Simulation summary

crystal  symmetry  system  theory  result
MoW2S5Te  P3m1, no. 156  phosphorus on the sulfur site (P_S) (site 2 of 5), 1/20 substitution  LDA  theoretical max. energy gap near EF 0.296 eV; theoretical gap between the highest occupied and lowest unoccupied levels 0.000 eV
TiNa2TeO6  R-3, no. 148  neutral titanium-on-tellurium antisite defect (Ti_Te), 40-atom simulation cell  r2SCAN  maximum site-projected spin moment 0.204 μ_B